The Na-Na pair (Na$_\text{Cu}$–Na$_\text{Cu}$) in cuprite (cuprous oxide) (charge 0, atom: Na with 4 O at 2.20 to 2.38 Å and 3 Cu at 2.64 to 2.79 Å, part of the defect) was studied in r2SCAN ΔSCF (remark: such values missed their lab check, which had only other elements), where its ΔE$_B$(Na 1s) relative to Na_Cu (q = 0) equals 0.10 eV, its initial-state contribution to the Na 1s core-level shift relative to substitutional Na on the Cu site in charge state 0 equals 0.06 eV and its final-state screening term in ΔE$_B$(Na 1s) relative to Na_Cu(q = 0) equals 0.04 eV.